optB86b-vdW gives WSSe bilayer on the AbA BcB-to-AbA CaC sliding path, upper layer Se-W-S and lower layer S-W-Se (bottom to top) (at +4% biaxial strain, sites lettered from the bottom, anions in capitals) (remark: not checked against measurements) a lattice constant (fixed at the lone layer's with this strain) of 3.361 Å, a change in the electrostatic potential step (vacuum above minus below) of 106.1 mV, a switchable 2D polarization (half the magnitude of the change in the vertical dipole per area) of 0.470 pC/m, a 2D elastic constant C11 of one layer of 102.6 N/m and a 2D elastic constant C12 of one layer of 20.8 N/m.